* water-induced Si–Cl bond scission in the Si(SiH3)3–Cl cluster model of post-halogen-etch Si in aqueous media, 3 additional explicit water molecules, pure water, associative mechanism: ωB97M-V/SMD//B3LYP-D4 (remark: this method missed its lab check; no saddle was found, so a constrained structure stands in for it) electronic energy of transition state 1 (silicon–oxygen bond formation) referenced to the infinitely separated reactants -17.8 kJ/mol
* the aqueous cleavage of the Si-C bond of SiF3-CH3 (a cluster model of a low-k organosilicate) by F⁻, 1 further explicit water, etchant at 1 mol/L, associative path: ωB97M-V/SMD//B3LYP-D4 (remark: this method missed its lab check; no saddle was found, so a constrained structure stands in for it; with so few waters the separated reactants lie too high, so the etchant seems too reactive) electronic energy of transition state 1 (silicon–fluorine bond formation) referenced to the infinitely separated reactants -12.5 kJ/mol